Calculated properties

Task: estimate the rev-vdW-DF2 result for the reaction RhH(CO)4(g) + 9/2 O3(g) → Rh(s) + 4 CO2(g) + 9/2 O2(g) + 1/2 H2O(g) (remark: this method missed its lab check, putting depositions too far uphill).
Answer: ΔE$_{elec}$ of reaction -17.61 eV, reaction free energy ΔG(T = 200 °C, p$_{i}$ = 1 bar for each gas) -19.32 eV, reaction free energy ΔG(T = 300 °C, p$_{i}$ = 1 bar for each gas) -19.72 eV and reaction free energy ΔG(T = 400 °C, p$_{i}$ = 1 bar for each gas) -20.10 eV

Q: What does r2SCAN+rVV10//rev-vdW-DF2 give for the reaction Ru(Me-amd)2(CO)2(g) + 2 [Al(CH3)2Cl]2(g) → RuAl2(s) + 2 Al(CH3)Cl2(g) + 2 CH3CHNCH3(g) + CH2NH(g) + HCN(g) + 2 CO(g) + 6 CH3(g) (Me-amd: N,N'-dimethylacetamidinate) (remark: this method missed its lab check, putting depositions too far uphill)?
A: The ΔE$_{elec}$ of reaction is 15.98 eV, the reaction free energy ΔG(T = 200 °C, p$_{i}$ = 1 bar for each gas) is 7.12 eV, the reaction free energy ΔG(T = 300 °C, p$_{i}$ = 1 bar for each gas) is 5.50 eV and the reaction free energy ΔG(T = 400 °C, p$_{i}$ = 1 bar for each gas) is 3.90 eV.

Task: estimate the r2SCAN+rVV10//rev-vdW-DF2 result for the reaction Ir(MeCp)(chd)(g) + 9/2 CH3CH(CH3)OH(g) → Ir(s) + 9/2 CH3C(CH3)O(g) + 6 C2H4(g) (chd: 1,3-cyclohexadiene) (remark: this method missed its lab check, putting depositions too far uphill).
Answer: ΔE$_{elec}$ of reaction 4.35 eV, reaction free energy ΔG(T = 200 °C, p$_{i}$ = 1 bar for each gas) -0.74 eV, reaction free energy ΔG(T = 300 °C, p$_{i}$ = 1 bar for each gas) -1.67 eV and reaction free energy ΔG(T = 400 °C, p$_{i}$ = 1 bar for each gas) -2.59 eV

Task: estimate the r2SCAN+rVV10//rev-vdW-DF2 result for the reaction RhH(PF3)4(g) + AlCl3(g) + H2(g) → RhAl(s) + 4 PF3(g) + 3 HCl(g) (remark: this method missed its lab check, putting depositions too far uphill).
Answer: ΔE$_{elec}$ of reaction 3.59 eV, reaction free energy ΔG(T = 200 °C, p$_{i}$ = 1 bar for each gas) 0.49 eV, reaction free energy ΔG(T = 300 °C, p$_{i}$ = 1 bar for each gas) -0.10 eV and reaction free energy ΔG(T = 400 °C, p$_{i}$ = 1 bar for each gas) -0.69 eV

Task: estimate the r2SCAN+rVV10//rev-vdW-DF2 result for the reaction Ni(EtCp)2(g) + 4 SiH3Cl(g) → NiSi2(s) + 2 cyclo[C(CCH2)CHCHCHCH](g) + 2 SiCl2(g) + 9 H2(g) (remark: this method missed its lab check, putting depositions too far uphill).
Answer: ΔE$_{elec}$ of reaction 8.10 eV, reaction free energy ΔG(T = 200 °C, p$_{i}$ = 1 bar for each gas) 2.23 eV, reaction free energy ΔG(T = 300 °C, p$_{i}$ = 1 bar for each gas) 1.23 eV and reaction free energy ΔG(T = 400 °C, p$_{i}$ = 1 bar for each gas) 0.21 eV

Q: What does r2SCAN+rVV10//rev-vdW-DF2 give for the reaction 2 CoCp2(g) + 5/2 [Al(N(CH3)2)3]2(g) + 5/2 H2(g) → Co2Al5(s) + 15 CH3NCH2(g) + 10 C2H4(g) (remark: this method missed its lab check, putting depositions too far uphill)?
A: The ΔE$_{elec}$ of reaction is 24.69 eV, the reaction free energy ΔG(T = 200 °C, p$_{i}$ = 1 bar for each gas) is 8.22 eV, the reaction free energy ΔG(T = 300 °C, p$_{i}$ = 1 bar for each gas) is 5.08 eV and the reaction free energy ΔG(T = 400 °C, p$_{i}$ = 1 bar for each gas) is 1.97 eV.

Q: What does rev-vdW-DF2 give for the conversion of Mo(CO)₆(g) + 2 O₃(g) into elemental Mo(s) + 6 CO₂(g) (remark: this method missed its lab check, putting depositions too far uphill)?
A: The ΔE$_{elec}$ of reaction is -16.71 eV, the reaction free energy ΔG(T = 200 °C, p$_{i}$ = 1 bar for each gas) is -18.09 eV, the reaction free energy ΔG(T = 300 °C, p$_{i}$ = 1 bar for each gas) is -18.40 eV and the reaction free energy ΔG(T = 400 °C, p$_{i}$ = 1 bar for each gas) is -18.71 eV.

Q: What does optB88-vdW//rev-vdW-DF2 give for the reaction 3 RuSi(s) + Ru(acac)3(g) → 3 SiO2(s) + 4 Ru(s) + 39/4 C(s) + 21/4 CH4(g) (acac: acetylacetonate) (remark: this method missed its lab check, putting depositions too far uphill)?
A: The ΔE$_{elec}$ of reaction is -16.52 eV, the reaction free energy ΔG(T = 200 °C, p$_{i}$ = 1 bar for each gas) is -18.58 eV, the reaction free energy ΔG(T = 300 °C, p$_{i}$ = 1 bar for each gas) is -18.94 eV and the reaction free energy ΔG(T = 400 °C, p$_{i}$ = 1 bar for each gas) is -19.27 eV.

Q: What does r2SCAN+rVV10//rev-vdW-DF2 give for the reaction Ru(C6H6)(chd)(g) + 6 AlH3(N(CH3)3)(g) → RuAl6(s) + 2 C6H6(g) + 6 N(CH3)3(g) + 10 H2(g) (chd: 1,3-cyclohexadiene) (remark: this method missed its lab check, putting depositions too far uphill)?
A: The ΔE$_{elec}$ of reaction is -3.06 eV, the reaction free energy ΔG(T = 200 °C, p$_{i}$ = 1 bar for each gas) is -9.99 eV, the reaction free energy ΔG(T = 300 °C, p$_{i}$ = 1 bar for each gas) is -11.31 eV and the reaction free energy ΔG(T = 400 °C, p$_{i}$ = 1 bar for each gas) is -12.64 eV.

Task: estimate the optB88-vdW//rev-vdW-DF2 result for the reaction 3 Ir(CH2CHCH2)(CO)3(g) + SiH2Cl2(g) → Ir3Si(s) + 3/2 CH3CHCH2(g) + 3/2 CH2CCH2(g) + 9 CO(g) + 2 HCl(g) (remark: this method missed its lab check, putting depositions too far uphill).
Answer: ΔE$_{elec}$ of reaction 6.89 eV, reaction free energy ΔG(T = 200 °C, p$_{i}$ = 1 bar for each gas) -0.52 eV, reaction free energy ΔG(T = 300 °C, p$_{i}$ = 1 bar for each gas) -1.92 eV and reaction free energy ΔG(T = 400 °C, p$_{i}$ = 1 bar for each gas) -3.30 eV

Q: What does r2SCAN+rVV10//rev-vdW-DF2 give for the reaction 1/2 CoSi(s) + SiH2I2(g) → 1/2 CoSi2(s) + 1/2 SiI4(g) + H2(g) (remark: not checked against measurements)?
A: The ΔE$_{elec}$ of reaction is -0.19 eV, the reaction free energy ΔG(T = 200 °C, p$_{i}$ = 1 bar for each gas) is -0.37 eV, the reaction free energy ΔG(T = 300 °C, p$_{i}$ = 1 bar for each gas) is -0.40 eV and the reaction free energy ΔG(T = 400 °C, p$_{i}$ = 1 bar for each gas) is -0.43 eV.

Task: estimate the RPBE//rev-vdW-DF2 result for the reaction 31 NiCp2(g) + 12 SiHCl3(g) + 167 H2(g) → Ni31Si12(s) + 155 C2H4(g) + 36 HCl(g) (remark: this method missed its lab check, putting depositions too far uphill).
Answer: ΔE$_{elec}$ of reaction -50.77 eV, reaction free energy ΔG(T = 200 °C, p$_{i}$ = 1 bar for each gas) -40.18 eV, reaction free energy ΔG(T = 300 °C, p$_{i}$ = 1 bar for each gas) -42.50 eV and reaction free energy ΔG(T = 400 °C, p$_{i}$ = 1 bar for each gas) -44.18 eV